Computed values

MoZrGe (space group Pnma) by r2SCAN → ρ_ph(300 K) along the best-conducting direction (r2SCAN, SOC-corrected where applicable) 32.29 uOhm cm
Nb5B6 (space group Cmmm) by r2SCAN → ρ_ph(300 K) along the best-conducting direction (r2SCAN, SOC-corrected where applicable) 11.09 uOhm cm
RhMg3Y (space group P21/m) by r2SCAN → ρ_ph(300 K) along the best-conducting direction (r2SCAN, SOC-corrected where applicable) 17.10 uOhm cm
InZr4N (space group P2/m) by r2SCAN → ρ_ph(300 K) along the best-conducting direction (r2SCAN, SOC-corrected where applicable) 59.14 uOhm cm
Ni2La3Si2N3 (space group I4/mmm) by r2SCAN → ρ_ph(300 K) along the best-conducting direction (r2SCAN, SOC-corrected where applicable) 19.66 uOhm cm
Ag3Y2 (space group I4/mmm) by r2SCAN → ρ_ph(300 K) along the best-conducting direction (r2SCAN, SOC-corrected where applicable) 24.49 uOhm cm
Sc6S5 (space group C2/m) by r2SCAN → ρ_ph(300 K) along the best-conducting direction (r2SCAN, SOC-corrected where applicable) 61.50 uOhm cm
Pd5Sr (space group P6/mmm) by r2SCAN → ρ_ph(300 K) along the best-conducting direction (r2SCAN, SOC-corrected where applicable) 17.37 uOhm cm
body-centered cubic molybdenum, spin-orbit: if heavy by r2SCAN → ρ_ph(300 K) along the best-conducting direction (r2SCAN, SOC-corrected where applicable) 5.47 uOhm cm, resistivity along the most resistive direction divided by that along the least resistive (r²SCAN, any spin-orbit correction included) 1.00, ρ_ph(77 K) from Ziman's formula (r2SCAN, with any SOC correction) 0.59 uOhm cm, (1/ρ)(dρ/dT) of the phonon-limited resistivity at 300 K in r2SCAN with any SOC correction 0.381 % per K, Drude relaxation time at 300 K (r2SCAN, with any spin-orbit correction) 11.9 fs, ω_p (r2SCAN + SOC correction, if any) 8.67 eV
CuRh2Zr (space group P4/mmm) by r2SCAN → ρ_ph(300 K) along the best-conducting direction (r2SCAN, SOC-corrected where applicable) 17.16 uOhm cm
Mo7Ti (space group Im-3m) by r2SCAN → ρ_ph(300 K) along the best-conducting direction (r2SCAN, SOC-corrected where applicable) 5.62 uOhm cm
Ti3CN2 (space group P-3m1), spin-orbit: if heavy by r2SCAN → ρ_ph(300 K) along the best-conducting direction (r2SCAN, SOC-corrected where applicable) 15.75 uOhm cm, resistivity along the most resistive direction divided by that along the least resistive (r²SCAN, any spin-orbit correction included) 1.09, ρ_ph(77 K) from Ziman's formula (r2SCAN, with any SOC correction) 0.98 uOhm cm, (1/ρ)(dρ/dT) of the phonon-limited resistivity at 300 K in r2SCAN with any SOC correction 0.465 % per K, Drude relaxation time at 300 K (r2SCAN, with any spin-orbit correction) 6.7 fs, ω_p (r2SCAN + SOC correction, if any) 6.62 eV
Rh6NbZr (space group P63/mmc) by r2SCAN → ρ_ph(300 K) along the best-conducting direction (r2SCAN, SOC-corrected where applicable) 14.50 uOhm cm
Ag3CaBa (space group Cmcm) by r2SCAN → ρ_ph(300 K) along the best-conducting direction (r2SCAN, SOC-corrected where applicable) 13.89 uOhm cm
Zr3CaO (space group Cmcm) by r2SCAN → ρ_ph(300 K) along the best-conducting direction (r2SCAN, SOC-corrected where applicable) 29.07 uOhm cm
Pd3NdSe4 (space group Pm-3n) by r2SCAN → ρ_ph(300 K) along the best-conducting direction (r2SCAN, SOC-corrected where applicable) 86.99 uOhm cm
TiZr2C3 (space group P-3m1) by r2SCAN → ρ_ph(300 K) along the best-conducting direction (r2SCAN, SOC-corrected where applicable) 16.32 uOhm cm
AlZn3Sr2 (space group P-6m2) by r2SCAN → ρ_ph(300 K) along the best-conducting direction (r2SCAN, SOC-corrected where applicable) 22.96 uOhm cm
ordered TiGe0.5Si1.5 (space group Amm2), spin-orbit: if heavy by r2SCAN → ρ_ph(300 K) along the best-conducting direction (r2SCAN, SOC-corrected where applicable) 14.83 uOhm cm, resistivity along the most resistive direction divided by that along the least resistive (r²SCAN, any spin-orbit correction included) 2.66, ρ_ph(77 K) from Ziman's formula (r2SCAN, with any SOC correction) 1.34 uOhm cm, temperature coefficient of the phonon-limited resistivity at 300 K 0.422 % per K, Drude relaxation time at 300 K (r2SCAN, with any spin-orbit correction) 26.0 fs, ω_p (r2SCAN + SOC correction, if any) 3.16 eV
MnP-type molybdenum monoarsenide (space group Pnma) by r2SCAN → ρ_ph(300 K) along the best-conducting direction (r2SCAN, SOC-corrected where applicable) 46.23 uOhm cm
Ti2ScN2 (space group C2/m), spin-orbit: if heavy by r2SCAN → ρ_ph(300 K) along the best-conducting direction (r2SCAN, SOC-corrected where applicable) 32.72 uOhm cm, resistivity along the most resistive direction divided by that along the least resistive (r²SCAN, any spin-orbit correction included) 1.56, ρ_ph(77 K) from Ziman's formula (r2SCAN, with any SOC correction) 2.18 uOhm cm, (1/ρ)(dρ/dT) of the phonon-limited resistivity at 300 K in r2SCAN with any SOC correction 0.468 % per K, Drude relaxation time at 300 K 19.5 fs, plasma energy ħω_p (r2SCAN) 2.55 eV
GaNb4C2 (space group P63/mmc), spin-orbit: if heavy by r2SCAN → ρ_ph(300 K) along the best-conducting direction (r2SCAN, SOC-corrected where applicable) 14.89 uOhm cm, resistivity along the most resistive direction divided by that along the least resistive (r²SCAN, any spin-orbit correction included) 7.22, ρ_ph(77 K) from Ziman's formula (r2SCAN, with any SOC correction) 2.22 uOhm cm, (1/ρ)(dρ/dT) of the phonon-limited resistivity at 300 K in r2SCAN with any SOC correction 0.420 % per K, Drude relaxation time at 300 K 18.9 fs, plasma energy ħω_p (r2SCAN) 3.52 eV
Mo7Nb (space group P4/mmm) by r2SCAN → ρ_ph(300 K) along the best-conducting direction (r2SCAN, SOC-corrected where applicable) 6.75 uOhm cm
Zr4N (space group P-3m1), spin-orbit: if heavy by r2SCAN → ρ_ph(300 K) along the best-conducting direction (r2SCAN, SOC-corrected where applicable) 64.73 uOhm cm, resistivity along the most resistive direction divided by that along the least resistive (r²SCAN, any spin-orbit correction included) 1.67, phonon-limited electrical resistivity at 77 K from the Ziman formula 13.07 uOhm cm, (1/ρ)(dρ/dT) of the phonon-limited resistivity at 300 K in r2SCAN with any SOC correction 0.363 % per K, Drude relaxation time at 300 K (r2SCAN, with any spin-orbit correction) 4.5 fs, ω_p (r2SCAN + SOC correction, if any) 3.81 eV
TcMg2Sc3 (space group P-3m1), spin-orbit: if heavy by r2SCAN → ρ_ph(300 K) along the best-conducting direction (r2SCAN, SOC-corrected where applicable) 41.18 uOhm cm, resistivity along the most resistive direction divided by that along the least resistive (r²SCAN, any spin-orbit correction included) 1.29, ρ_ph(77 K) from Ziman's formula (r2SCAN, with any SOC correction) 7.54 uOhm cm, (1/ρ)(dρ/dT) of the phonon-limited resistivity at 300 K in r2SCAN with any SOC correction 0.361 % per K, Drude relaxation time at 300 K (r2SCAN, with any spin-orbit correction) 12.7 fs, ω_p (r2SCAN + SOC correction, if any) 2.94 eV
Ti6O (space group P-31c) by r2SCAN → ρ_ph(300 K) along the best-conducting direction (r2SCAN, SOC-corrected where applicable) 88.40 uOhm cm
Mo3Nb4Ti (space group Pmmm) by r2SCAN → ρ_ph(300 K) along the best-conducting direction (r2SCAN, SOC-corrected where applicable) 14.19 uOhm cm
Sc4GeN3 (space group P63/mmc) by r2SCAN → ρ_ph(300 K) along the best-conducting direction (r2SCAN, SOC-corrected where applicable) 22.94 uOhm cm
TiSc2N3 (space group P-3m1) by r2SCAN → ρ_ph(300 K) along the best-conducting direction (r2SCAN, SOC-corrected where applicable) 18.54 uOhm cm
Al2Ga2Sr (space group I4/mmm) by r2SCAN → ρ_ph(300 K) along the best-conducting direction (r2SCAN, SOC-corrected where applicable) 20.15 uOhm cm
Ru2LaSi2 (space group I4/mmm) by r2SCAN → ρ_ph(300 K) along the best-conducting direction (r2SCAN, SOC-corrected where applicable) 10.02 uOhm cm
Zr3N2 (space group R-3c) by r2SCAN → ρ_ph(300 K) along the best-conducting direction (r2SCAN, SOC-corrected where applicable) 30.88 uOhm cm